Crystal	Symmetry	Case	Method	Remark	Result
B-doped tetragonal (P42/nmc) ZrO2 with B on 12.5% of cation sites and compensating vacancies on 3.12% of O sites	-	0 GPa, Zr28B4O62 quasirandom supercell, single configuration	DFT (LDA)	not checked against measurements; the tetragonal cell is distorted, and is tetragonal only on average	calculated band-gap energy (counting any defect levels) 3.62 eV
the gas-phase ion-pair formation e⁻ + HfH2Cl2 → HfH2Cl⁺ + Cl⁻ + e⁻	-	-	PBE0-D3(BJ)//ωB97X-D3(BJ)	not checked against measurements	thermochemical threshold at 0 K 9.35 eV
low-density amorphous InGaZnO4 (5.53 g/cm³)	-	In atom (bonded to 5 O; 3.92 Å from the defect) at an O vacancy (charge 0; the missing O was bonded to 1 In, 1 Ga and 1 Zn; nearest metals Zn at 1.4 Å, Ga at 1.7 Å, In at 1.9 Å, Zn at 2.8 Å and Zn at 3.4 Å)	HSE06 on r²SCAN geometries	such values missed their lab check, which had only other elements; a learned potential made the glass; the sign means little, as η is near 1	¹¹⁵In quadrupolar coupling constant C_Q 263 MHz
fluorite-type CoSi2	Fm-3m	Pd migration by the vacancy mechanism, path: the lowest for long-range travel, on Co's site, paired with a vacancy of Co	DFT (r2SCAN)	not checked against measurements	E_m 2.60 eV; pressure derivative of the migration barrier, dE_m/dP 2.4 Å³; strain derivative of the migration barrier for biaxial strain in the (001) plane (tensile positive), minimum over orientations -88 meV/%; biaxial strain sensitivity of the activation energy for migration, (001) plane, tension positive, signed maximum over orientations 67 meV/%; min. dE_m/dε over orientations (uniaxial stress ∥ [100], tensile ε > 0) -64 meV/%; max. dE_m/dε over orientations (uniaxial stress ∥ [100], tensile ε > 0) 32 meV/%
decomposition of SiHBr* into SiBr* and H* over Si/Ti-terminated TiSi2(131) in the C54 phase (lattice constants ordered a < b < c)	-	-	RPBE//rev-vdW-DF2	not checked against measurements	ΔE of reaction with adsorbates at infinite separation 0.82 eV
O vacancy near the amorphous HfO2/amorphous In2O3 interface	-	mixed Hf/In coordination (2 Hf, 2 In), 0.3 Å inside a-In2O3 from interface 2, E_F at the top of the a-In2O3 valence band, μ set by molecular O2	hybrid DFT (HSE06)	one site in one model; the defect moves or rebonds away from this site; not converged with the cell's size; a lower structure may be missing; not checked against measurements	formation energy of the +2 charge state -2.64 eV
intermediate of the gas-phase reaction Hf(CH3O)3Cp + Si(NH2)4 → Hf(CH3O)2(NH2)Cp + Si(NH2)3(OCH3)	-	singlet, with both the old and the new bonds; second reactant: a molecular model of an amino group; surface modeled: silicon nitride	ωB97M-V//ωB97X-D3(BJ)	not checked against measurements	relative enthalpy at 298 K (vs. separated reactants) -62.9 kJ/mol
4H-SiC	-	C vacancy, k configuration on the C sublattice, M(q = +2) = 0 μ_B, M(q = +1) = 1 μ_B	DD-r²SCAN + one-dimensional multiphonon theory with HSE06 coupling	the carrier changes its orbital on the way; such values missed their lab check badly, and real capture can be far faster	hole capture cross-section σ_p at 300 K via direct multiphonon emission, defect charge q = +1 before capture 7.7e-22 cm²
substitutional Ta on one Al site 5.4 Å below the Al-terminated Al3Ti(110) surface	-	-	RPBE on rescaled rev-vdW-DF2 geometries	the same calculation in rev-vdW-DF2 missed its lab check on pure metals	substitution energy of Ta for Al relative to bulk Ta and bulk Al 1.20 eV
Si0.5Ge0.5(100)-(2×1), with one H on each dimer atom	-	O atom (bonded to 2 Si of the surface) of adsorbed atomic O, coverage 0.82 per nm²	PBEsol ΔSCF on r²SCAN+rVV10 geometries	one random arrangement of the alloy; a bond of the surface opens	binding energy E_b of the oxygen 1s level with respect to the vacuum level of the surface without adsorbates (calibrated to one measured line) 535.89 eV
SiCl3OC(CH3)(CHC(CH3)(O))(a) → SiCl2OC(CH3)(CHC(CH3)(O))(a) + Cl(a) on NiSi2 (111) with Si termination	-	-	rev-vdW-DF2	this method missed its lab check; a lower, chelated state may have been missed	E_a from the adsorbed reactant 0.92 eV
amorphous Si3N4 film surface with NH2 and NH site densities of 4.3 and 4.3 nm⁻², respectively	-	reaction N-[C4H8O]* + Ru(EtCp)(dmpd) → N-Ru(EtCp)* + [C4H8O]dmpd* (Ru(EtCp)(dmpd) = (2,4-dimethylpentadienyl)(ethylcyclopentadienyl)ruthenium) at a full inhibitor layer of butanal (bound by butanal → C4H8O*; 0.9 per nm²), 1.16 nm² surface unit cell, gas-phase pressure of 10 Pa	transition-state theory on HSE06-D3(BJ)//r²SCAN+rVV10	not checked against measurements; crowded by its periodic images; from a constrained structure, not a true saddle; its edge-sharing tetrahedra may be unusually reactive; one patch of a glass that a learned potential made; the slab has a lower form; with estimated vibrations	log10 of the forward rate constant from the adsorbed state (s⁻¹) at 250 °C -51.7
Cu2O(100) with 5.6 bridging OH per nm² (a model of copper's native oxide)	-	ethanol adsorbed, 1.43 nm² cell	r²SCAN+rVV10	-	nearest-neighbor distance from the molecule's O to surface H 1.78 Å; nearest-neighbor distance from the molecule's H to surface O 1.92 Å; net molecular charge in the adsorbed state (Bader partitioning) -0.01 e
bare RuAl(110)	-	Si atom (in C2H6Si; bonded to 2 C, and to 2 Ru of the surface) of reacted SiMe2Cl2 (split into C2H6Si (on Ru) and 2 × Cl (on Al and Ru)), coverage 1.00 per nm²	r²SCAN+rVV10	other products may be lower	bonded Si–C distance 1.89 Å; adsorbate–substrate bond distance d(Si–Ru) 2.39 Å; vertical distance above the highest heavy atom of the adsorbate-free surface 2.0 Å
(La, Mo) co-doped anatase TiO2 (2 La_Ti + 1 Mo_Ti in 8 f.u.)	-	energetically preferred among sampled configurations, mechanically free, P1 structure, axes a ≤ b of the anatase parent cell	DFT (PBEsol)	not checked against measurements; the anatase cell is probably only metastable; the anatase cell is partly reconstructed; includes local shifts around the defects	mean polar displacement Δ_Ti along a 0.013 Å; average b-axis polar displacement of titanium atoms 0.182 Å; average polar displacement of Ti along c 0.049 Å
amorphous oxide of In and Ga in the atomic ratio 3:1	-	O atom (bonded to 3 In and 1 Ga at 1.91 to 2.36 Å), quenched structure 2, no defects	HSE06 on r²SCAN geometries	such values missed their lab check; a learned potential made the glass	nuclear quadrupole coupling constant C_Q of ¹⁷O -3.03 MHz
Ir	Fm-3m	B diffusing interstitially, p(B2H6) = p(H2) = 1 bar, assuming a dilute solution and no compound formation	r²SCAN + harmonic transition-state theory	this method missed its lab check on diffusivities; beyond the dilute limit, so only a formal value	log10 P (permeability in atoms/m/s, T = 400 °C) 3.6; log10 P (permeability in atoms/m/s, T = 800 °C) 12.7
Ge(111) with a monolayer of H (one on each outermost Ge atom)	-	etch step (*Ge)3GeH + HBr(g) → (*Ge)3GeBr + H2(g) (HBr replacing H), simulation cell of 1.25 nm²	transition-state theory on HSE06-D3(BJ)//r²SCAN+rVV10	r2SCAN+rVV10 missed its lab check on barriers	log10(r/s⁻¹) for barrier crossing per vacant site from the gas at 1 Torr and 25 °C -11.2; log10(r/s⁻¹) for barrier crossing per vacant site from the gas at 1 Torr and 250 °C -4.8; log10(r/s⁻¹) for barrier crossing per vacant site from the gas at 1 Torr and 600 °C -1.3; log base 10 of the per-second reaction rate constant of the adsorbed species at 25 °C -5.0; log base 10 of the per-second reaction rate constant of the adsorbed species at 250 °C 2.7
clean Si(001)-(2×1) with rebonded SB steps	-	reaction SiH3CH3(g) → SiH2CH3* + H* (dissociative adsorption) at the two atoms of the upper terrace's last dimer (bare Si and bare Si), A = 4.73 nm² per surface cell	r²SCAN+rVV10	a structure isn't fully relaxed; the steps were kept buckled, though a level form with spins is lower in some methods	ZPE(TS) − ZPE(adsorbed state) -0.01 eV; ZPE correction to the adsorption energy of the unreacted adsorbed state 0.02 eV
oxygen vacancy near the SiO2/Si(001) interface	-	5.9 Å into the amorphous SiO2 from interface 1, total charge 0, reaction: Si-Si + HF → Si-F + H-Si	HSE06 + transition-state theory with a kT/h prefactor	one path at one site in one model; not checked against measurements	decadic logarithm of the forward rate constant in 1/s, corrected for zero-point energy, at 125 °C 4.5; decadic logarithm of the forward rate constant in 1/s, corrected for zero-point energy, at 400 °C 8.1; log10 k_r (s⁻¹, ZPE-corrected, T = 125 °C) -19.9; log10 k_r (s⁻¹, ZPE-corrected, T = 400 °C) -6.3
Au(111) (clean surface)	-	ordered monolayer of the thiol C7H8S (R-SH → RS* + ½ H2, R = benzyl)	BEEF-vdW on rev-vdW-DF2 geometries	not checked against measurements; without the metal adatoms that real thiolates bind; without the herringbone reconstruction; a small difference, which magnifies errors	reaction energy ΔE_r per molecule inserted into the monolayer (from 3.43 to 3.92 molecules/nm², negative if downhill) 0.0 eV; reaction energy ΔE_r per molecule inserted into the monolayer (from 3.92 to 4.58 molecules/nm², negative if downhill) -1.1 eV
gaseous InMe2(NHtBu)	-	name: (tert-butylamido)dimethylindium	ωB97X-D3(BJ)	-	vibrational zero-point energy 5.710 eV
reaction NbH2(Cp)* → NbH2* + (Cp)* on Si-terminated NbSi2(10-12)	-	-	RPBE//rev-vdW-DF2	the surface itself rearranges; the path may rise further; only an estimate, as no saddle converged; further bonds break past the saddle	E_a from the adsorbed reactant 3.31 eV
CHNC adsorbed on Co(0001)	-	-	r²SCAN+rVV10//rev-vdW-DF2	the same calculation in rev-vdW-DF2 missed its lab check	formation energy relative to CH4(g), NH3(g) and H2(g) 4.53 eV